{"formula": "HfVNiSi2", "sg": "I-4m2", "case": "(100) surface, 3.7 Å film", "xc": "PBEsol", "density of states within about 0.2 eV of the Fermi level [states/eV per atom]": 1.017}
{"formula": "scandium tantalate", "sg": "No. 7", "xc": "PBEsol", "lattice constant a [Å]": 5.003, "lattice constant b [Å]": 5.069, "lattice constant c [Å]": 5.133}
{"formula": "RuFeBiMnO₆", "sg": "No. 146", "xc": "CHGNet 0.3.0 (machine-learned potential)", "remark": "not the ground state", "elastic constant C44 [GPa]": 33.62, "highest zone-centre vibration of the computed cell [cm⁻¹]": 531.5, "Poisson's ratio (Hill average)": 0.364, "longitudinal speed of sound in a polycrystal [km/s]": 4.673, "transverse speed of sound in a polycrystal [km/s]": 2.163, "elastic Debye temperature [K]": 316.4}
{"formula": "tantalum phosphide", "sg": "No. 109", "case": "(1 1 0) face, 5.9 Å thin film", "xc": "PBE", "remark": "doubtful: it includes the strain energy of another functional's geometry", "surface energy [J/m2]": 2.3}
{"formula": "NaLiNb2O6", "sg": "R3", "case": "F substituting for O (site 2 of 2), 8.33% F", "xc": "AM05", "remark": "doubtful: the run may have ended in a false, metastable or unconverged electronic or spin state", "net spin moment of the cell [μB]": 0.000, "largest spin moment on one atom [μB]": 0.000}
{"formula": "CaCu5-type lanthanum pentanickel", "sg": "No. 191", "case": "Ba atom occupying a La lattice site, x_Ba = 16.7%", "xc": "PBE", "density of states within about 0.4 eV of the Fermi level [states/eV per atom]": 1.139, "spin polarisation near the Fermi level [%]": -36.16, "net spin moment of the cell [μB]": 9.028, "largest spin moment on one atom [μB]": 0.369}
{"formula": "MoSSe", "sg": "C2/m", "case": "sheet, 2 layers", "xc": "rev-vdW-DF2", "theoretical smallest direct gap [eV]": 1.448}
{"formula": "anatase-type ZrO2", "sg": "I41/amd", "case": "(110) surface, 4.2 Å film", "xc": "PBE", "electron affinity [eV]": 2.6, "measured": "ZrO2 (phase not stated): electron affinity 2.5 eV"}
{"formula": "GaMg₂Be₉", "sg": "No. 189", "xc": "PBEsol", "remark": "doubtful: the cell and its end members may not have kept one structure", "energy of mixing from Be3Mg and Be3Ga in the P-6m2 structure [meV/atom]": -59.02}
{"formula": "aluminum nitride", "case": "neutral N-on-Al antisite in a sheet, 32 atoms/cell", "xc": "PBE", "work function [eV]": 2.9}
{"formula": "TaWMoS6", "sg": "Cm", "case": "sheet, 1 layer", "xc": "rVV10", "energy of formation [eV/atom]": -0.9}
{"formula": "SnCuO₂", "sg": "No. 99", "case": "nanosheet, 1 layer thick", "xc": "rev-vdW-DF2", "cleavage energy [J/m2]": 0.2}
{"formula": "RuCuAl4", "sg": "R-3m", "case": "Si substituting for Al (10-fold site), 1 in 16", "xc": "PET-OMAD-S (machine-learned potential)", "substitution energy [eV]": -0.8}
{"formula": "Sn₄Ag₃Cu₂Ni₃", "sg": "No. 10", "xc": "PW91", "remark": "doubtful: it includes the strain energy of another functional's geometry", "energy of formation [eV/atom]": 0.0}
{"formula": "rock-salt hafnium carbide", "sg": "No. 225", "case": "neutral H interstitial, 32-atom supercell, Hf-rich conditions", "xc": "PET-OMat-S (machine-learned potential)", "defect formation energy [eV]": 0.7}
{"formula": "InGa2Al2As5", "sg": "R3m", "xc": "PET-MAD-S 1.6 (machine-learned potential)", "remark": "without LO-TO splitting", "top optical phonon [cm-1]": 378}